Calculated properties

With PBEsol, we obtain for tetragonal GaPdRh (space group I4mm) (remark: without LO-TO splitting) a top optical phonon of 228 cm⁻¹. Calculations on tetragonal TaTiScO$_6$ (space group P4$_2$nm) with PBEsol (remark: without LO-TO splitting) yield a top optical phonon of 828 cm⁻¹. Calculations on monoclinic Ag$_5$AuY$_6$ (space group P2/m) with PBEsol (remark: doubtful: it relaxed to a cell whose proportions differ from the given one's by over 8%; without LO-TO splitting) yield a top optical phonon of 163 cm⁻¹. Calculations on tetragonal Sn$_2$GaSb (space group I$\bar{4}$2d) with PBEsol (remark: without LO-TO splitting) yield a top optical phonon of 223 cm⁻¹. With PBEsol, we obtain for tetragonal FeLaCN (space group P4/nmm) (remark: without LO-TO splitting) a top optical phonon of 868 cm⁻¹. With PBEsol, we obtain for orthorhombic PtV$_{11}$ (space group Immm) (remark: without LO-TO splitting) a top optical phonon of 309 cm⁻¹. Calculations on rhombohedral GeSb$_2$Se$_2$Te$_2$ (space group R$\bar{3}$m) with MACE-MPA-0 (machine-learned potential) (remark: without LO-TO splitting) yield a top optical phonon of 163 cm⁻¹. With EAM (force field), we obtain for tetragonal AgZrMg (space group P4/nmm) (remark: doubtful: it relaxed to a cell whose proportions differ from the given one's by over 8%; without LO-TO splitting) a top optical phonon of 255 cm⁻¹. Calculations on monoclinic V$_2$TaN (space group C2/m) with PET-OMat-S (machine-learned potential) (remark: without LO-TO splitting) yield a top optical phonon of 683 cm⁻¹. With PBEsol, we obtain for SrRh2SiGe (space group P4/nmm) (remark: without LO-TO splitting) a top optical phonon of 378 cm⁻¹. With PBEsol, we obtain for orthorhombic AlGa$_3$InP$_5$ (space group Imm2) (remark: without LO-TO splitting) a top optical phonon of 444 cm⁻¹. With PBEsol, we obtain for cubic GaPdY$_2$ (space group Fm$\bar{3}$m) (remark: without LO-TO splitting) a top optical phonon of 160 cm⁻¹. With PET-OMat-S (machine-learned potential), we obtain for tetragonal GaZn$_2$Ca$_3$ (space group P4/mmm) (remark: without LO-TO splitting) a top optical phonon of 169 cm⁻¹. With PBEsol, we obtain for rhombohedral Ni$_3$Pd (space group R$\bar{3}$m) (remark: without LO-TO splitting) a top optical phonon of 296 cm⁻¹. With PBEsol, we obtain for tetragonal PtZr$_4$Si (space group P4/mcc) (remark: without LO-TO splitting) a top optical phonon of 327 cm⁻¹. Calculations on tetragonal GaRh$_2$V (space group I4/mmm) with PBEsol (remark: without LO-TO splitting) yield a top optical phonon of 235 cm⁻¹.